Calculated properties

- perovskite CaMoO₃: DFT (r2SCAN) density 5.16 g/cm³, energy above competing phases 35 meV/atom, cohesive energy 5.86 eV/atom, states at Fermi level 0.25 per eV per atom; vs lab value: density = 5.171 g/cm³ (perovskite type, X-ray cell volume)
- SnGeSiO6 (P312): DFT (r2SCAN) density 6.06 g/cm³, energy above competing phases 63 meV/atom, cohesive energy 5.38 eV/atom
- Al₅CrCu₂Mn₄Si₆ (R3̄m): DFT (r2SCAN) density 4.54 g/cm³, energy above competing phases 152 meV/atom, cohesive energy 4.04 eV/atom, states at Fermi level 0.25 per eV per atom
- YRuBeB (Pna21): DFT (r2SCAN) density 6.53 g/cm³, energy above competing phases 25 meV/atom, cohesive energy 5.60 eV/atom
- CuRbS₃Te (Pbca): r2SCAN+rVV10 density 4.13 g/cm³, energy above competing phases 7 meV/atom, cohesive energy 3.32 eV/atom
- ErCoB4 (Pbam): DFT (r2SCAN) density 8.03 g/cm³, energy above competing phases -54 meV/atom, states at Fermi level 0.09 per eV per atom
- Na₆Ni₃Si₃₄ (R3̄m), spin polarization neglected: hybrid DFT (HSE06) density 2.65 g/cm³
- Au₅Bi₂Sb₃Sr₁₀ (I4/mmm): r2SCAN+rVV10 density 7.21 g/cm³, energy above competing phases 23 meV/atom, cohesive energy 3.60 eV/atom
- Cs4ZnGa2SnTe8 (Cc): DFT (r2SCAN) density 4.72 g/cm³, energy above competing phases 2 meV/atom, cohesive energy 2.81 eV/atom
- BeInAlS4 (I-4): DFT (r2SCAN) density 3.16 g/cm³, energy above competing phases 9 meV/atom, cohesive energy 4.15 eV/atom
- SrPbIn4I8 (I-4): r2SCAN+rVV10 density 5.56 g/cm³, cohesive energy 2.78 eV/atom
- BaO₂₄Sn₃Sr₄Ti₈ (Pmm2): SCAN density 5.11 g/cm³
- ordered Sr₄BeGe₀.₅Si₂.₅B₂O₁₄ (P1), spin polarization neglected: DFT (r2SCAN) density 4.03 g/cm³, cohesive energy 6.25 eV/atom
- Co₂Ni₂Si₅Zn (P3̄m1): DFT-PBEsol density 6.11 g/cm³, energy above competing phases 66 meV/atom, states at Fermi level 0.25 per eV per atom
- CdIn (P6₃/mmc): r2SCAN+rVV10 density 7.37 g/cm³, energy above competing phases 65 meV/atom, cohesive energy 1.92 eV/atom, states at Fermi level 0.35 per eV per atom
- K2ThCl6 (Pbcn): r2SCAN+rVV10 density 3.50 g/cm³, energy above competing phases 6 meV/atom, cohesive energy 4.27 eV/atom